Within RPBE//rev-vdW-DF2, the reaction NH3* → NH2* + H* on Ru(0001) precovered with 1.3 chd per nm² (1.59 nm² cell, chd: 1,3-cyclohexadiene) (remark: the search may have missed a lower arrangement of the layer; any barrier to entering the layer is left out) is found to have an apparent activation energy relative to the gas-phase reactant of 0.86 eV. Within rev-vdW-DF2, the elementary step Mo(CO)₆* → Mo(CO)₅* + CO* on Mo(110) at an O precoverage of 11.4 nm⁻² (surface cell area 1.75 nm²) (remark: this method missed its lab check on clean surfaces' barriers; the layer has a lower arrangement that the search missed; the layer rearranges into a higher form than its reference, and a lower one may exist) is found to have an apparent activation energy relative to the gas-phase reactant of -0.69 eV and a transition-state destabilization relative to the clean surface, both energies referenced to the gas (positive = less stable) of 3.92 eV.